Simulation summary

Task: estimate the r²SCAN result for PbAgF3 (R3c).
Answer: electronic part of the relative permittivity (εel) 3.62, lowest optical phonon frequency at Γ 69 cm-1, wavenumber of the highest vibrational mode at the Brillouin zone center with TO–LO splitting 347 cm-1 and average frequency of the IR-active modes 150 cm-1

Task: estimate the r²SCAN result for RhSbTe (P213).
Answer: electronic part of the relative permittivity (εel) 23.30, lowest optical phonon frequency at Γ 93 cm-1 and wavenumber of the highest vibrational mode at the Brillouin zone center with TO–LO splitting 235 cm-1